Simulation summary

Q: What does LDA give for a neutral tantalum vacancy in orthorhombic Ta2O5 (#65) (simulation box of 28 atoms) (remark: doubtful: the moment doesn't fit the electron count, so bands are partly filled on this k-mesh)?
A: The net magnetic moment of the simulation cell (spin only) is 2.105 μ_B and the maximum local spin moment is 0.591 μ_B.